Calculated properties

[DD-RSH-CAM] YAG (Y3Al5O12) in Ia-3d, Cr on Al's site, on the 16a site with 6 O neighbours at a mean 1.92 Å (remark: the carriers may be the host's own; a charge may not be stable; this method missed its lab check): most positive stable charge state = 3 e, minimum stable charge q_min = -1 e
[HSE06 ΔSCF on r2SCAN+rVV10 geometries] F-terminated m-HfO2(-111) (18.3 F nm⁻²), surface O atom (bonded to 3 Hf; 3.2 Å below the adsorbate-free surface's top heavy atom; one of 3 alike) beside intact adsorbed HfCp(NMe2)3, at a coverage of 0.76/nm² (remark: its lab check passed, but had no case like this; the surface is metastable, as it has a lower form; a bond of the surface opens): EB(O 1s) (adsorbate-free surface E_vac = 0, calibrated to one experimental line) = 537.68 eV, ΔEB(O 1s) relative to the substrate line = -0.27 eV
[TASK on r2SCAN+rVV10 geometries] shorted metal-ferroelectric-metal structure of Pca2_1 Hf0.5Zr0.5O2(001) with Ta-terminated TaN(111) as top and bottom electrodes, 8 cation planes thick, ordered alloy, rock-salt TaN strained to fit the film, abrupt single-domain model, polarization counted from cubic fluorite, with 1/2 O removed and 1/2 F added for each outermost cation at its top interface, polarized toward the top interface (remark: not checked against measurements; an electrode reconstructed; an electrode reconstructed in the reference capacitor): change in electron barrier height at the top interface relative to the stoichiometric interface = -0.28 eV
[PBEsol + Landauer transport] Cu solute at the Σ9 (114)[1-10] STGB in fcc Rh, replacing Rh, 3.26 solute atoms per nm² (remark: the same calculation in r2SCAN missed its lab check on pure metals' clean boundaries; may not be converged): segregation-induced change in GB specific resistance = 0.047 fΩ m², ASR (area-specific resistance) = 0.465 fΩ m², mean electron reflectance = 52.3 %, G/A (Landauer) = 1.124 ×10¹⁵ S/m²
[optB88-vdW//rev-vdW-DF2] Langmuir–Hinshelwood step Ir(CH2CHCH2)(CO)3* + O* → Ir(CH2CHCH2)(CO)2* + CO2* on the (211) surface of Ir precovered with 7.7 O per nm², slab area 1.82 × 10⁻¹⁴ cm² per cell (remark: the same calculation in rev-vdW-DF2 missed its lab check on clean surfaces' barriers; an adsorbed state may be short-lived; it may split as it lands; the barrier may be too high, as the path starts above the reactants' lowest state; a lower path, on which other bonds change too, may exist): ΔE‡ from the separately adsorbed reactants = 1.28 eV
[r2SCAN+rVV10] zinc- and tin-codoped wurtzite GaN, with 12.5% and 12.5% of cation sites occupied, respectively, stress-free, single Ga36Zn6Sn6N48 special quasirandom structure, collective polarization reversal through the hexagonal-BN-like intermediate: VTS per cation = 23.22 Å3, c/a at the transition state = 1.425, calculated band-gap energy (at the transition state) = 0.79 eV
[r2SCAN+rVV10] atomic silicon at the coherent boundary between (111)-oriented Cu and two-layer h-BN, area per solute 0.66 nm², supercell with 1:1 surface cells, rotation angle 0°, in-plane strains in BN of 0.7% and 0.7% (remark: not checked against measurements; an idealized interface, with no sites tried inside the BN): E_seg^FS, solute from a bulk substitutional site in Cu to the Cu fracture surface (negative = binding) = -0.47 eV
[RPBE//rev-vdW-DF2] NH3* + Cl* → NH2* + HCl* on Al-terminated Ni2Al3(10-11) (remark: a lower minimum lies just before the saddle): ΔE‡ from the separately adsorbed reactants = 1.66 eV
[r2SCAN on HSE06 geometries] zircon-type HfSiO4, Ti-vacancy pair (TiHf–VO), charge -2, spin 1, about Cs symmetry, nucleus: O with 1 Si at 1.61 Å, 1 Hf at 2.17 Å and 1 Ti at 2.21 Å, 2.21 Å from the atom with the most spin, mean of 2 alike: ¹⁷O quadrupole coupling constant = -2.75 MHz, spin-up minus spin-down electron count in the atom's Voronoi cell = 0.023 electrons
[r2SCAN+rVV10] orthorhombic (Pca2_1) ZrO2(001) ferroelectric capacitor with Mo(110) electrodes at zero bias, 8 cation planes thick, bcc Mo strained to fit the film, abrupt single-domain model, polarization counted from cubic fluorite, with 1/2 O added and 1/2 H added for each outermost cation at its top interface, polarized toward the top interface (remark: the same calculation in HSE06 missed its lab check): electron SBH at the interface on the tail side of the polarization vector = 1.42 eV, electron Schottky barrier height with polarization pointing toward the interface = 1.33 eV, Φp (P pointing away from the interface) = 3.00 eV, hole Schottky barrier height with polarization pointing toward the interface = 3.08 eV
[TASK on r2SCAN geometries] InAlP2 (P-4m2) with C on 6.25% of the In sites (6.8×10²⁰ cm⁻³), ordered alloy, periodic array of neutral dopants, at the undoped r2SCAN lattice, site symmetry m, no spin-orbit coupling (remark: not checked against measurements; another form is close in energy, and other methods may prefer it): host-core-aligned shift of the valence band maximum (VBM) with doping = 0.051 eV, VBM spectral weight = 74 %, atom-projected weight of C at the valence band edge EV = 0.4 %, minority-spin VBM minus majority-spin VBM = 0.033 eV, ΔE_CBM (doped minus undoped, host cores aligned) = 0.068 eV, unfolded weight at the conduction band edge Ec = 76 %
[HSE06] zinc-blende ZnS in F-43m, Be on Zn's site, with the pure elements as reservoirs (remark: not checked against measurements): formation energy ΔEf with the Fermi level at the center of the bandgap = -0.28 eV, equilibrium charge state for a mid-gap Fermi level = 0.00 e, formation energy at the VBM for charge state 0 = -0.28 eV
[r2SCAN on HSE06 geometries] monoclinic Ga2O3, W at the Ga position (WGa), charge 0, spin 3/2, on the Ga site with 6 O at a mean 2.00 Å, about Cs symmetry, nucleus: Ga with 6 O at 1.92 to 2.08 Å, 3.1 Å from the atom with the most spin, mean of 2 alike (remark: the isotropic part lacks core polarization; in a test radical the isotropic part was over 25% off the all-electron value): isotropic hyperfine parameter a(⁶⁹Ga) = 94.9 MHz, axial hyperfine coupling constant b of ⁶⁹Ga (with A∥ = a + 2b) = 0.83 MHz
[r²SCAN] Ga-on-Al substitution close to the Al2O3/In0.5Ga0.5As(001) interface, In0.5Ga0.5As cation-terminated, 1.6 Å into the amorphous Al2O3 from interface 2, the lower cation-terminated (001) face of In0.5Ga0.5As against Al2O3, at a site bonded to 4 O (remark: one site in one model; shallow levels aren't counted; includes a wider rearrangement of the stack): charge state stable throughout the band gap of In0.5Ga0.5As = 0.00 e
[harmonic transition-state theory on optB88-vdW//rev-vdW-DF2] the reaction AlH3(N(CH3)3)* → AlH3* + N(CH3)3* on Al/Rh-terminated RhAl(110) precovered with 15.8 Al per nm², 1.01 nm² cell (remark: the same calculation in rev-vdW-DF2 missed its lab check on clean surfaces' barriers; the surface itself rearranges; an adsorbed state may be short-lived; the barrier may be too high, as the path starts above the reactants' lowest state; may be too fast, as any rise to the separated fragments isn't counted): log10 kf(200 °C) in s⁻¹ = 5.7, log10 kf(300 °C) in s⁻¹ = 7.1, log10 kf(400 °C) in s⁻¹ = 8.0
[HSE06] monoclinic ZrO2 in P2_1/c, no. 14, Ge-vacancy pair (GeZr–VO), charge -1, spin 1/2, on the O site with 3 Zr at a mean 2.09 Å, about C1 symmetry, nucleus: Ge with 2 O at 1.88 to 1.93 Å, part of the defect and with the most spin (remark: the isotropic part lacks core polarization): smallest-magnitude principal value of the ⁷³Ge hyperfine tensor = -229 MHz, intermediate-magnitude principal value of the ⁷³Ge hyperfine tensor = -232 MHz, principal component of A(⁷³Ge) with the largest absolute value = -300 MHz
[LAK on r2SCAN geometries] amorphous InGaO_x (In/Ga = 2/1), In atom (bonded to 6 O; 3.63 Å from the defect) at an O vacancy (charge +2; the missing O was bonded to 2 In and 1 Ga; nearest metals Ga at 1.9 Å, In at 2.5 Å, In at 2.8 Å, In at 3.2 Å and In at 3.6 Å) (remark: such values missed their lab check, which had only other elements; a learned potential made the glass; includes a lasting rearrangement of the glass): ¹¹⁵In quadrupole coupling C_Q (eQV_zz/h) = 188 MHz
[ωB97M-V/C-PCM//B3LYP-D4] Si–Si bond breaking by F⁻ attack on SiF3-SiH2F in water (cluster model for Si), 1 M etchant, 3 more waters treated explicitly, associative channel, distinct from the lowest-lying path found (remark: this method missed its lab check; rough, as a constrained structure stands in for a saddle): activation free energy at 25 °C (largest rise from the reactants or any earlier minimum) = 79.6 kJ/mol
[LAK ΔSCF on r2SCAN geometries] (010)-oriented monoclinic HfO2 between two (001)-oriented TiN electrodes, N atom (bonded to 5 Ti at 2.06 to 2.15 Å; 2.5 Å from the defect's centre; 2.1 Å into the electrode from the electrode's outer plane) at Al on Ti's site (0.4 Å outside the electrode's outer plane) in a stack (remark: atoms' shifts narrowly missed their lab check; one small model of the interface; the stack has a lower, rebuilt form): ΔBE (N 1s, same atom, with defect minus without) = -0.33 eV
[HSE06] GaAs, Ag at the Ga position (AgGa), charge -1, spin 1/2, about C1 symmetry, nucleus: As with 4 Ga at 2.45 to 2.47 Å, 3.95 Å from the atom with the most spin (remark: sensitive to the k-mesh): spin-up minus spin-down electron count in the atom's Voronoi cell = 0.038 electrons, s-projected spin magnetization within the atom's PAW sphere = 0.001 electrons, p contribution to the site's PAW-sphere spin magnetisation = 0.022 electrons
[PW6B95-D3(BJ)//ωB97X-D3(BJ)] the reactant complex of the gas-phase oxidative addition Pt(CH3)2(CO) + HBr → PtH(CH3)2Br(CO), singlet (remark: not checked against measurements): ΔH_298 with respect to the isolated reactants = -42.9 kJ/mol
[HISS] V_O with added N near the a-La2O3/a-HfO2 interface, 0.5 angstroms inside the HfO2 (amorphous) from interface 1 (remark: one site in one model; not checked against measurements): E_bind of N (isolated-atom reference, positive = stable against loss of the atom), same charge 0 with and without the atom = 5.93 eV, E_bind of N (isolated-atom reference, positive = stable against loss of the atom), same charge -1 with and without the atom = 8.75 eV, binding energy of N relative to a free N atom (positive if bound), Fermi level at the CBM of amorphous La2O3 = 8.40 eV
[rev-vdW-DF2] the reaction Zr(N(CH3)2)3Cp(g) + 4 SiH3Cl(g) → ZrSi2(s) + CpH(g) + 3 CH3NCH2(g) + 2 SiCl2(g) + 7 H2(g) (remark: this method missed its lab check, putting depositions too far uphill): reaction energy from total electronic energies = 6.36 eV, ΔG at 200 °C with each gas at 1 bar = 0.63 eV, ΔG at 300 °C with each gas at 1 bar = -0.41 eV, ΔG at 400 °C with each gas at 1 bar = -1.45 eV
[r²SCAN] O dangling bond (backed by one Ge) near the interface of GeO2 on Ge(110), 1.6 angstroms inside the GeO2 (amorphous) from interface 1 (remark: one site in one model; one charge is only metastable; the defect moves or rebonds away from this site; a nearby site is lower; a lower state of another sort isn't counted; its rebonding leaves an atom further out short of a bond; the same calculation in HSE06 missed its lab check): trap energy ET − EV for the +1/0 transition, referenced to the Ge valence band = -0.96 eV, trap energy ET − EV for the 0/-1 transition, referenced to the Ge valence band = 0.29 eV
[r²SCAN] N vacancy with added H near the Si3N4/Si(001) interface, 2.1 angstroms inside the Si3N4 (amorphous) from interface 1 (remark: one site in one model; includes a wider rearrangement of the stack; the defect moves or rebonds away from this site; not checked against measurements): H dissociation energy to an interstitial site 4.3 Å into a-Si3N4, EF at the silicon midgap (positive if bound) = 2.84 eV, H passivation (binding) energy vs. interstitial H at 4.3 Å depth in amorphous Si3N4, EC − EF = 0 in Si, positive if bound = 3.22 eV
[r2SCAN on r2SCAN+rVV10 geometries] amorphous SiOCN with 11% H (modelled as Si40O40N18C10H14), reaction Si-C + CH3OH → Si-OCH3 + H-C of one molecule with one Si-C bond, at one 1.91 Å bond picked for a low transition state, with the attacked Si bonded to 1 O and 3 C, and the leaving C to 4 Si at angles of 106°, 107° and 122° to the bond (remark: the same calculation in r2SCAN+rVV10 missed its lab check on reaction energies; the glass is a bond-switching model): overall reaction energy from the free gas molecule and guest-free glass to the product (negative if downhill) = 0.48 eV
[harmonic transition-state theory on RPBE//rev-vdW-DF2] the reaction Ru(cod)(CO)3* → Ru(cyclo[CCH2CH2CHCHCH2CH2CH])(CO)3* + H* on Ru(0001) precovered with 7.5 O per nm², 1.59 nm² cell, cod: 1,5-cyclooctadiene (remark: a ligand is bound by another atom than usual; may be too fast, as any rise to the separated fragments isn't counted): log10 kf(200 °C) in s⁻¹ = 3.1, log10 kf(300 °C) in s⁻¹ = 4.7, log10 kf(400 °C) in s⁻¹ = 5.9
[ωB97M-V//ωB97X-D3(BJ)] reactant complex of the gas-phase abstraction ScCp2Cl + CH3 → ScCp2 + CH3Cl, calculated as a doublet (remark: not checked against measurements): ΔH_298 with respect to the isolated reactants = -19.3 kJ/mol
[PBEsol + non-self-consistent spin-orbit coupling on rescaled r2SCAN geometries] ZrN in Fm-3m, no. 225, freestanding 3.04-nm-thick (111)-oriented thin film, 23 atomic layers, Zr-terminated on both sides, T = 300 K, transport along [10-1] (remark: not checked against measurements; functionals differ widely on its moments; run without spin, though it may be magnetic): ballistic conductance normalised to width = 28.0 G₀/nm, area-specific ballistic conductance G_bal/A = 0.717 ×10¹⁵ S/m², (G_bal/A)/(G_bal/A)_bulk = 0.629, ratio of electrical conductivity to that of the bulk for a common constant relaxation time = 0.358
[HSE06 on HSE06+D3(BJ) geometries] amorphous HfO2 on monolayer WSe2, Hf atom (bonded to 6 O at 1.97 to 2.29 Å; 3.3 Å from the defect's centre; 3.2 Å into the amorphous HfO2 from the interface) at an O vacancy with added F (charge +1; 0.5 Å into the amorphous HfO2 from the interface) in a stack (remark: one small model of the interface; includes a wider rearrangement of the stack; atoms move off their sites): IAO atomic charge of hafnium in the electronic ground state = 1.52 e
[PW6B95-D3(BJ)//ωB97X-D3(BJ)] gas-phase TiH2Cl2···AlH3 adduct formed prior to ligand exchange to TiH3Cl and AlH2Cl, spin singlet (remark: not checked against measurements): ΔH_298 with respect to the isolated reactants = -159.8 kJ/mol
[r2SCAN+rVV10] bare RuAl(110) surface, surface Ru atom (bonded to H, 6 Al and 4 Ru, and to C and Ru of the adsorbate; 0.2 Å above the adsorbate-free surface's top heavy atom) beside intact adsorbed (2,4-dimethylpentadienyl)(ethylcyclopentadienyl)ruthenium, at a coverage of 1.00/nm² (remark: partly dissociated, with a bond stretched by over 18%): Ru-H bond distance = 1.78 Å, shortest Ru–Al bond length = 2.53 Å, length of the longest ruthenium–aluminum bond = 2.69 Å, lower end of the Ru–Ru bond-length range = 2.93 Å, upper end of the Ru–Ru bond-length range = 3.17 Å, Ru–C bond length to the adsorbate = 2.22 Å